Calculated properties

crystal, symmetry, case, functional, mean atomic volume [Å³ per atom]
InGa₂AlO₆, Cm, -, PBEsol, 11.1
Sn₂GeSiO₈, Pm, "(001) biaxial strain, ε = +1.5%", rigid-ion Morse (force field), 10.5